First-principles data

When NaTiF5 (P-1) is calculated with r2SCAN+rVV10, the shear modulus is 13.8 GPa and the Young's modulus is 34.2 GPa. We ran PBE on NdCuGa (Pnma, #62) and found that its shear modulus is 28.9 GPa and its Young's modulus is 76 GPa. When Sc3IrC4 (Immm, #71) is calculated with PBE, the shear modulus is 116.3 GPa and the Young's modulus is 290 GPa. When ScAlC (P4/nmm, #129) is calculated with r²SCAN, the shear modulus is 91 GPa and the Young's modulus is 218 GPa. When CrFeP (Pnma, #62) is calculated with r²SCAN, the shear modulus is 145 GPa and the Young's modulus is 344 GPa. When Cs2BeSiO4 (Cmc21) is calculated with r2SCAN+rVV10, the shear modulus is 23 GPa and the Young's modulus is 60 GPa. We ran r²SCAN on MgIr2Zn (Fm-3m, #225) and found that its shear modulus is 77 GPa and its Young's modulus is 205 GPa. When Sc2HgAl (Fm-3m) is calculated with r²SCAN, the shear modulus is 32 GPa and the Young's modulus is 85 GPa.